Computed values

Task: estimate the PET-MAD-S 1.6 (machine-learned potential) result for ordered In0.25Ga0.5Al0.25P (Amm2, orthorhombic).
Answer: E_f -0.5 eV per atom

Q: What does DFT-PBE give for Pb at the Al position in InAlO3 (R32, rhombohedral) (1 of 8 replaced)?
A: The total magnetization of the cell is 0.926 μB and the highest spin moment of any atom is 0.211 μB.

Q: What does DFT-PBE give for ordered LiTa0.5Nb0.5O3 (R3, rhombohedral)?
A: The alloy formation enthalpy from the R3c parent compounds LiNbO3 and LiTaO3 is 2.444 meV per atom.

Q: What does PBE0+D3(BJ) give for a sheet of ordered Hf0.5Zr0.5S2 (P2/m, monoclinic) (2-layer stack)?
A: The valence band maximum below the vacuum level is 7.3 eV.

Task: estimate the DFT (LDA) result for a neutral Li-on-Mg antisite in LiMgN (Pnma) (24-atom cell) (remark: doubtful: the moment doesn't fit the electron count, so bands are partly filled on this k-mesh).
Answer: total magnetization of the cell 0.584 μB and highest spin moment of any atom 0.089 μB

Q: What does DFT-PBE give for AlNi (C2/m, monoclinic)?
A: The crystal density is 5.470 g/cm^3, the mean nearest-neighbour (NN) spacing is 2.420 Å, the lattice constant a is 11.63 Å, the lattice constant b is 3.985 Å, the lattice parameter c is 6.656 Å and the lattice angle β of the conventional cell is 122.5 degrees.
As measured, AlNi (Pm-3m) has a density of 5.86 g/cm³.

Task: estimate the DFT-r2SCAN result for the (010) face of TaAsP (C2/m, monoclinic) (10.0 Å thin film).
Answer: mean nearest-neighbour (NN) spacing 2.445 Å, slab thickness d between the centres of the outermost atoms 8.520 Å and shortest interatomic distance 2.194 Å

Q: What does PBE+D3(BJ) give for a sheet of CdCl2-type CdBr2 (R-3m, rhombohedral) (3-layer stack)?
A: The valence band maximum below the vacuum level is 7.2 eV.

Q: What does DFT-PBEsol give for a neutral vacancy on the Te sublattice (site 4 of 6) in a sheet of Bi2InSbTe6 (20-atom supercell, elemental reference states)?
A: The E_form is 1.7 eV.

Q: What does DFT-r2SCAN give for a neutral Mo vacancy in LaMo6S8 (R-3) (30-atom cell, from the pure elements)?
A: The E_form is 2.6 eV.

Q: What does PBE+D3(BJ) give for NbMoS3Se (P3m1, trigonal)?
A: The density of electronic states g(E) within roughly 0.4 eV on either side of the Fermi level is 0.379 states/eV per atom.

Task: estimate the revPBE result for the (110) face of half-Heusler NbRuSb (4.4 Å thin film) (remark: doubtful: it includes the strain energy of another functional's geometry).
Answer: specific surface energy 1.6 J m⁻²